DFT results

Within r2SCAN+U, SrUVO6 in P312 is found to have a nearest neighbours (V–O) of 1.94 Å, a nearest neighbours (U–O) of 2.08 Å and a nearest neighbours (Sr–O) of 2.55 Å.

Within r2SCAN meta-GGA, LaZn intermetallic in #51 is found to have a quadrupole coupling size (Zn) of 1.50 MHz and a highest NQR line (Zn) of 0.414 MHz.

Within r2SCAN meta-GGA, Pt8Cu2Ga intermetallic in #12 is found to have a reflectance (450 nm) of 63 %, a reflectance (550 nm) of 69 %, a reflectance (633 nm) of 70 % and a reflectance (650 nm) of 71 %.

Within r2SCAN meta-GGA, Rh2Zn4GeSi in #187 is found to have a nearest neighbours (Rh–Ge) of 2.36 Å, a nearest neighbours (Rh–Si) of 2.36 Å, a nearest neighbours (Rh–Zn) of 2.62 Å and a nearest neighbours (Zn–Zn) of 2.64 Å.

the rubidium uranium tin sulfide Rb2U3SnS8 in #160 was studied in r2SCAN+rVV10, where its mean Bader charge (Rb) equals 0.84 e, its mean Bader charge (U) equals 2.11 e, its mean Bader charge (Sn) equals 1.03 e and its mean Bader charge (S) equals -1.13 e.

Within r2SCAN meta-GGA, the potassium cerium fluoride KCeF5 in #71 is found to have an electrons per atom (filled shells, K 3p) of 6.0, a band centre from the valence band top (filled shells, K 3p) of -8.91 eV, an electrons per atom (filled shells, Ce 5d) of 1.2, a band centre from the valence band top (filled shells, Ce 5d) of -1.80 eV, an electrons per atom (filled shells, Ce 4f) of 0.8 and a band centre from the valence band top (filled shells, Ce 4f) of -0.73 eV.

YCu3S3 in P-31m was studied in r2SCAN meta-GGA, where its elastic constant (C11) equals 151 GPa, its elastic constant (C12) equals 59.4 GPa, its elastic constant (C13) equals 51.1 GPa, its elastic constant (C33) equals 155 GPa, its elastic constant (C44) equals 29.4 GPa and its elastic constant (C15) equals -9.2 GPa.

Within r2SCAN meta-GGA, the magnesium scandium hafnium sulfide MgScHfS4 in #74 is found to have a bulk modulus of 82 GPa.

LaNiSn in Pnma was studied in r2SCAN meta-GGA, where its shear modulus equals 32.6 GPa, its Young's modulus equals 84.6 GPa, its Poisson ratio equals 0.30, its density equals 7.81 g/cm³, its hydrostatic bulk modulus equals 69.1 GPa and its universal anisotropy index equals 0.64.

Ce2YRu2 in C2/c was studied in r2SCAN meta-GGA, where its electrons per atom (filled shells, Ce 5d) equals 2.6, its band centre from the Fermi level (filled shells, Ce 5d) equals -2.35 eV, its electrons per atom (filled shells, Ce 4f) equals 1.1, its band centre from the Fermi level (filled shells, Ce 4f) equals -1.48 eV, its electrons per atom (filled shells, Y 4d) equals 1.8 and its band centre from the Fermi level (filled shells, Y 4d) equals -1.81 eV.

LaYNi4Sn2 intermetallic in #187 was studied in r2SCAN meta-GGA, where its states at the Fermi level per eV per atom of its element (La 5d) equals 0.86, its states at the Fermi level per eV per atom of its element (La 4f) equals 0.076, its states at the Fermi level per eV per atom of its element (Y 4d) equals 0.48, its states at the Fermi level per eV per atom of its element (Ni 3d) equals 0.54, its states at the Fermi level per eV per atom of its element (Sn 5s) equals 0.019 and its states at the Fermi level per eV per atom of its element (Sn 5p) equals 0.55.

Within r2SCAN+rVV10, the barium yttrium aluminum telluride BaYAlTe4 in #11 is found to have a formation energy of -1.36 eV/atom.